First-principles data

r²SCAN+rVV10 gives C8H18ClLiN2O4 (Fdd2) a minimum N–H interatomic distance of 1.05 angstrom, a minimum C–H interatomic distance of 1.09 angstrom, a minimum C–O interatomic distance of 1.25 angstrom, a minimum Li–O interatomic distance of 1.88 angstrom and a minimum H–Cl interatomic distance of 2.50 angstrom.
DFT (r2SCAN) gives orthorhombic CsAlH4 a minimum Al–H interatomic distance of 1.63 angstrom and a minimum Cs–H interatomic distance of 3.08 angstrom.
DFT (r2SCAN) predicts that Zr2Rh2Ag (P4/mbm, #127) has a minimum Zr–Rh interatomic distance of 2.67 angstrom and a minimum Rh–Ag interatomic distance of 2.93 angstrom.
DFT (r2SCAN) predicts that Y3Pd12In (P4/mmm, #123) has a minimum Pd–In interatomic distance of 2.82 angstrom, a Pd–Pd nearest-neighbor distance of 2.82 angstrom and a minimum Y–Pd interatomic distance of 2.89 angstrom.
DFT (r2SCAN) predicts that LaHfNi2 (P4/mmm, #123) has a minimum Hf–Ni interatomic distance of 2.66 angstrom and a minimum La–Ni interatomic distance of 3.18 angstrom.
DFT (r2SCAN) gives Gd3Si2S8Cl (C2/c) a minimum Si–S interatomic distance of 2.11 angstrom, a minimum Gd–Cl interatomic distance of 2.63 angstrom and a minimum Gd–S interatomic distance of 2.84 angstrom.
r²SCAN+U gives CsSr2UO5 (Immm) a minimum U–O interatomic distance of 2.14 angstrom, a minimum Sr–O interatomic distance of 2.44 angstrom and a minimum Cs–O interatomic distance of 3.24 angstrom.
r²SCAN+U predicts that Cs3SrNp2O9 (P3m1) has a minimum Np–O interatomic distance of 1.97 angstrom, a minimum Sr–O interatomic distance of 2.52 angstrom and a minimum Cs–O interatomic distance of 3.10 angstrom.
DFT (r2SCAN) gives ScZr2PdCu2Al3 (Amm2, #38) a minimum Cu–Al interatomic distance of 2.50 angstrom, a minimum Pd–Al interatomic distance of 2.60 angstrom, a minimum Sc–Pd interatomic distance of 2.75 angstrom and a minimum Zr–Pd interatomic distance of 2.79 angstrom.
r²SCAN+rVV10 gives MnFeSb6 (C2/m, #12) a minimum Fe–Sb interatomic distance of 2.51 angstrom and a minimum Mn–Sb interatomic distance of 2.65 angstrom.
DFT (r2SCAN) predicts that CuSi3P4 (Fmm2) has a minimum Cu–P interatomic distance of 2.25 angstrom and a minimum Si–P interatomic distance of 2.25 angstrom.
DFT (r2SCAN) gives LuCuZrS4 (Imma, #74) a minimum Cu–S interatomic distance of 2.31 angstrom, a minimum Zr–S interatomic distance of 2.56 angstrom and a minimum Lu–S interatomic distance of 2.65 angstrom.
DFT (r2SCAN) gives ZrAsS (Immm, #71) an As–As nearest-neighbor distance of 2.42 angstrom and a minimum Zr–S interatomic distance of 2.60 angstrom.
DFT (r2SCAN) gives HfTi2Ga (Cmcm) a Ti–Ti nearest-neighbor distance of 2.72 angstrom, a minimum Ti–Ga interatomic distance of 2.75 angstrom and a minimum Hf–Ga interatomic distance of 2.80 angstrom.
DFT (r2SCAN) predicts that KAg2PtF8 (P-1, #2) has a minimum Pt–F interatomic distance of 1.95 angstrom, a minimum Ag–F interatomic distance of 2.18 angstrom and a minimum K–F interatomic distance of 2.60 angstrom.
r²SCAN+rVV10 predicts that BaLaAgCl6 (P-31c) has a minimum Ag–Cl interatomic distance of 2.75 angstrom, a minimum La–Cl interatomic distance of 2.79 angstrom and a minimum Ba–Cl interatomic distance of 3.06 angstrom.
r²SCAN+U+rVV10 gives MoI3 (P6_3/mcm, #193) a minimum Mo–I interatomic distance of 2.83 angstrom.
DFT (r2SCAN) gives SrLa2Ru (R-3m, #166) a minimum La–Ru interatomic distance of 2.84 angstrom and a Sr–Sr nearest-neighbor distance of 4.19 angstrom.
r²SCAN+U gives Li3MnV(P2O7)2 (P1, #1) a minimum P–O interatomic distance of 1.50 angstrom, a minimum Li–O interatomic distance of 1.91 angstrom, a minimum V–O interatomic distance of 1.97 angstrom and a minimum Mn–O interatomic distance of 2.06 angstrom.
DFT (r2SCAN) predicts that Mg12RuZn6 (R-3, #148) has a minimum Ru–Zn interatomic distance of 2.68 angstrom, a minimum Mg–Ru interatomic distance of 2.77 angstrom and a minimum Mg–Zn interatomic distance of 2.77 angstrom.
r²SCAN+rVV10 predicts that RbCeTeSe (R3m) has a minimum Ce–Se interatomic distance of 3.02 angstrom, a minimum Ce–Te interatomic distance of 3.20 angstrom and a minimum Rb–Se interatomic distance of 3.50 angstrom.
DFT (r2SCAN) predicts that Nd2Mo4O15 (P-1, #2) has a minimum Mo–O interatomic distance of 1.72 angstrom and a minimum Nd–O interatomic distance of 2.35 angstrom.
r²SCAN+rVV10 predicts that Ba4InSb4 (P4_2/nmc, #137) has a minimum In–Sb interatomic distance of 2.85 angstrom and a minimum Ba–In interatomic distance of 3.45 angstrom.
r²SCAN+rVV10 gives K3SbS4 (I-43m) a minimum Sb–S interatomic distance of 2.36 angstrom and a minimum K–S interatomic distance of 3.13 angstrom.